PBE+D3(BJ) gives CuSnO₂ (P4mm) (under 2 GPa pressure) a density of states N(E) averaged over approximately EF ± 0.2 eV of 0.424 states/eV per atom and a ⟨vF⟩ of 3.556 10⁵ m/s. PBEsol gives Hf₃Nb₃Al₂C₄ (P3m1) a theoretical band-gap energy of 0.00 eV. SevenNet-0 (machine-learned potential) predicts that TiCrC (P3m1) has a Hill shear modulus of 81.59 GPa, a Hill-averaged Young's modulus of 201.3 GPa, an elastic constant C11 of 263.7 GPa, an elastic constant C12 of 51.23 GPa, an elastic constant C13 of 67.78 GPa and an elastic constant C33 of 232.7 GPa. PBE+D3(BJ) gives monoclinic InSe (C2/m) a Hill shear modulus of 18.75 GPa, a Hill-averaged Young's modulus of 47.37 GPa and a Hill-averaged Poisson ratio of 0.263. LDA predicts that WSnSe₄ (P6̄m2) (+2.4% (0001) biaxial strain, out-of-plane dimension fixed) has a theoretical band-gap energy of 0.00 eV. RPBE gives Na₂YSe₂F (Cmmm) a cell volume per atom of 25.3 A^3/atom. r2SCAN predicts that Cr₄Mn₃AgO₁₂ (Im3̄) has a max. atomic spin moment ms of 3.810 μ_B. TPSS predicts that TiSnS4 (P-3m1) has a directionally averaged hole effective mass (harmonic mean) of 0.653 m_0. PBEsol predicts that Li₂HCl (R3̄m) (under uniaxial strain of +3% in the [11̄00] direction) has a static εr of 19.1. PBEsol gives chalcopyrite MgSiP2 (I-42d) a unit-cell parameter a of 5.735 Å, a c of 10.08 Å, a ρ of 2.292 g/cm3, an avg. NN distance rNN of 2.322 Å, a shortest P–X distance (X in the first shell) of 2.249 Å and a longest P–neighbour distance in the first coordination sphere of 2.249 Å. Experiment gives it a = 5.718 Å (chalcopyrite, 298 K) and a density of 2.29 g/cm³ (chalcopyrite, from lattice constants). r2SCAN predicts that MgSnO₂ (P4mm) has a theoretical min. direct gap of 2.357 eV. r2SCAN predicts that Sr2SnZrO6 (P4/mmm) has a me* of 0.33 m_0.